Simulation summary

hydrogen-passivated Si(110) surface with one H per outermost Si atom, Si atom (in SiH3; bonded to 3 H, and to Si of the surface) of the adsorbed product of the step Si-H* + SiH3(NiPr2) → Si-SiH3* + HNiPr2, adsorbate coverage of 0.80 per nm²
functional: PBEsol ΔSCF on r2SCAN+rVV10 geometries
remark: its lab check passed, but had no case like this; the product may have lower forms
core-level Si 2p3/2 binding energy (from the vacuum level of the adsorbate-free surface, calibrated to one measured line): 104.74 eV
core-level Si 2p3/2 binding-energy shift (relative to the substrate's own line): 0.71 eV